Simulation summary

VTcCl6 in P-31m; r2SCAN+U+rVV10; average volume per atom 24 Å³/atom
TaNi<sub>5</sub>IrSi in P4/mmm; r²SCAN; total magnetic moment per atom 0.0 Bohr magnetons per atom
KTlO in C2/m; HSE06; theoretical band gap E<sub>g</sub> 1.8 eV
LiBeP in Pnma; HSE06; E<sub>form</sub> -0.6 eV atom⁻¹
Ca2Pt2Tl in Immm; r²SCAN; average volume per atom 23 Å³/atom
Hg4AsCl4 in C2/m; r2SCAN+rVV10; E<sub>form</sub> -0.7 eV atom⁻¹
Zr<sub>2</sub>SiB<sub>2</sub> in P-6m2; PBE; volumetric mass density 5.62 g/cm3; decomposition energy ΔE<sub>d</sub> (compound minus competing phases) 164 meV per atom; cohesive energy per atom 6.72 eV atom⁻¹; DOS at E<sub>F</sub> 0.24 per eV per atom
FeHfTaO6 in P4_2nm; PBE; E<sub>form</sub> -2.6 eV atom⁻¹
V<sub>9</sub>O<sub>10</sub> in P-1; r2SCAN+U; average volume per atom 10 Å³/atom
BP in P6<sub>3</sub>/mmc; r²SCAN; volumetric mass density 1.85 g/cm3; decomposition energy ΔE<sub>d</sub> (compound minus competing phases) 405 meV per atom; cohesive energy per atom 4.87 eV atom⁻¹; vs lab value: BP (sphalerite, F-43m): density 2.89 g/cm³ (300 K, pycnometry); BP (zincblende, F-43m): cohesive energy 5.2 eV per atom
Cs<sub>4</sub>Sb<sub>2</sub>S<sub>5</sub> in C2; a learned potential, harmonic, on a structure that the potential relaxed and DFT didn't; minimum optical mode frequency at Γ from a machine-learning force field (MLFF, imaginary modes negative) 31 cm-1; ML-potential frequency of the top Gamma-point phonon excluding the LO shift 376 cm-1; MLIP-predicted frequency of the softest cell-doubling mode (negative for an unstable mode) 17 cm-1; most negative phonon frequency (MLIP, 0 if no imaginary modes) 0 cm-1; maximum phonon frequency (machine-learning potential) 384 cm-1; average vibrational frequency calculated with a machine-learned force field 131 cm-1
Ba2PtTe in Fm-3m; r2SCAN+rVV10; average volume per atom 32 Å³/atom
LiMnCrO<sub>4</sub> in Imma, element: Li; PBEsol+U+V (each end's U and V by linear response); PBEsol+U+V average voltage for complete lithium deintercalation 5.34 V
TiVAl5Si in P4/mmm; r²SCAN; bulk modulus 128 GPa
CaCrHO<sub>2</sub> in P4<sub>2</sub>/mnm; r2SCAN+rVV10; volumetric mass density 3.99 g/cm3; cohesive energy per atom 4.93 eV atom⁻¹
RuCrSr$_2$O$_6$ in R$\bar{3}$; r²SCAN; average volume per atom 12 Å³/atom